Compound	Case	Method	Remark	Fraction of spectral weight remaining in the unfolded band at the Fermi surface (FS) [%]	Relative Tl weight in the band's Fermi-surface states [%]	Fermi-surface band character from the original atom on the dopant site, before substitution [%]
Si$_3$Ge (P-4m2) at a substitutional Tl doping level of 1.5×10²¹/cm³ (12.5% of Ge positions)	ordered alloy, periodic array of neutral dopants, at the undoped r2SCAN lattice, no spin-orbit coupling	TASK on r²SCAN geometries	not checked against measurements	63	14	4.3